Calculated properties

formula	system	method	remark	largest kinetic energy acquired by a recoiling F atom of the target [eV]	largest kinetic energy acquired by a recoiling H atom of the target [eV]
rearranged a-Si3N4 + F + NH system	one impact of a neutral 50 eV Ar atom, incidence along the surface normal, lateral distance 0.33 Å to the H atom 1.0 Å below the top and 0.78 Å to the N atom 1.8 Å below the top, slab temperature 0 K	r2SCAN molecular dynamics	one trajectory, not a mean; a learned potential made the glass	1.99	4.59